Computed values

## hydrogen interstitial (H_i) in a-In-Ga-Zn-O with In:Ga:Zn = 2:1:1, 171-atom model no. 2
DD-PBE0 results
remark: a learned potential made the glass; the activation energy is too high, to judge by measurements
long-range diffusion barrier relative to the most stable site, q = +1: 1.23 eV

## H interstitial in amorphous In2O3, 180-atom model no. 6
HSE06 results
remark: a learned potential made the glass; the activation energy is too high, to judge by measurements
long-range diffusion barrier relative to the most stable site, q = +1: 1.41 eV